Calculated properties

SevenNet-0 (machine-learned potential) run on triclinic GaInB₂As₄ (P1, #1) finished: GH = 25.08 GPa, Young's modulus (Voigt–Reuss–Hill average) = 67.70 GPa, VRH Poisson's ratio = 0.350, hardness (Vickers, empirical estimate) = 3.787 GPa, polycrystalline longitudinal elastic wave velocity vl = 4.443 km s⁻¹, polycrystalline transverse sound velocity = 2.135 km s⁻¹
PBE0-1/3 run on monoclinic AgNCO (P2₁/m, #11), Br dopant on a C site (Br_C), 1/8 substitution (remark: doubtful) finished: calculated max. energy gap near EF = 2.831 eV